La₃HfBi₅ (space group No. 193) by r2SCAN+rVV10 → Bi 6s-band center vs. EF (occupied states) -10.88 eV, 6p orbital population per Bi atom (occupied states) 3.5, Bi 6p-band center vs. EF (occupied states) -2.45 eV
LaCo₂C₂ (space group No. 139) by DFT-r2SCAN → C 2p-band center vs. EF (occupied states) -4.73 eV
U₂IrC₂ (space group No. 139) by DFT-r2SCAN → C 2p-band center vs. EF (occupied states) -2.93 eV
BaLa₅S₆ (space group No. 12) by r2SCAN+rVV10 → S 3p-band center vs. EF (occupied states) -4.50 eV
Sn₅Te₇ (space group No. 12) by r2SCAN+rVV10 → Te 5p-band center vs. EF (occupied states) -2.58 eV
Sn₃AsTeS (space group No. 11) by r2SCAN+rVV10 → S 3p-band center vs. EF (occupied states) -3.88 eV
Hf₄C₂BiP (space group No. 187) by DFT-r2SCAN → Bi 6p-band center vs. EF (occupied states) -3.82 eV, 3p orbital population per P atom (occupied states) 3.8, P 3p-band center vs. EF (occupied states) -3.21 eV
TlNiS (space group No. 14) by r2SCAN+rVV10 → S 3p-band center vs. EF (occupied states) -4.40 eV
Ag2GeTe4 (space group I-42m) by r2SCAN+rVV10 → Te 5s-band center vs. EF (occupied states) -11.18 eV, 5p orbital population per Te atom (occupied states) 4.3, Te 5p-band center vs. EF (occupied states) -2.61 eV
Hf2CBi2 (space group R-3m) by r2SCAN+rVV10 → Bi 6p-band center vs. EF (occupied states) -2.98 eV
LaSeS (space group No. 139) by DFT-r2SCAN → S 3p-band center vs. EF (occupied states) -3.26 eV
HfTi₃C₂As₂ (space group No. 156) by DFT-r2SCAN → As 4s-band center vs. EF (occupied states) -11.20 eV, 4p orbital population per As atom (occupied states) 3.7, As 4p-band center vs. EF (occupied states) -3.28 eV
Co₂PdNb₄Se₁₂ (space group No. 12) by r2SCAN+rVV10 → Se 4p-band center vs. EF (occupied states) -3.20 eV
Fr₃TlAs (space group No. 63) by r2SCAN+rVV10 → As 4p-band center vs. EF (occupied states) -1.34 eV
ThCo₂SiC (space group No. 63) by DFT-r2SCAN → Si 3p-band center vs. EF (occupied states) -3.65 eV, 2p orbital population per C atom (occupied states) 3.1, C 2p-band center vs. EF (occupied states) -3.98 eV
Y6SnS5 (space group C2/m) by DFT-r2SCAN → S 3p-band center vs. EF (occupied states) -5.36 eV
Y6PdP2Se3 (space group C2/m) by DFT-r2SCAN → Se 4p-band center vs. EF (occupied states) -4.64 eV
Mn₄SnS₈ (space group No. 166) by DFT-r2SCAN → S 3p-band center vs. EF (occupied states) -3.66 eV
HfMn₂SiC (space group No. 63) by DFT-r2SCAN → C 2p-band center vs. EF (occupied states) -4.28 eV
CsPbCo₂Br₈ (space group No. 148) by r2SCAN+U+rVV10 → Co 3d-band center vs. EF (occupied states) -3.41 eV, 4p orbital population per Br atom (occupied states) 5.5, Br 4p-band center vs. EF (occupied states) -1.75 eV
AgGeTeSe (space group P4mm) by r2SCAN+rVV10 → Te 5s-band center vs. EF (occupied states) -11.48 eV, 5p orbital population per Te atom (occupied states) 4.1, Te 5p-band center vs. EF (occupied states) -3.16 eV, 4p orbital population per Se atom (occupied states) 4.6, Se 4p-band center vs. EF (occupied states) -3.08 eV
Ba2GeTe5 (space group Pnma) by r2SCAN+rVV10 → Te 5s-band center vs. EF (occupied states) -11.49 eV, 5p orbital population per Te atom (occupied states) 4.6, Te 5p-band center vs. EF (occupied states) -2.96 eV
Tl₂AgCuCl₅ (space group No. 36) by r2SCAN+U+rVV10 → Cu 3d-band center vs. EF (occupied states) -2.38 eV, 3p orbital population per Cl atom (occupied states) 5.5, Cl 3p-band center vs. EF (occupied states) -2.74 eV
Y₄BiSb₂As (space group No. 10) by r2SCAN+rVV10 → As 4p-band center vs. EF (occupied states) -2.50 eV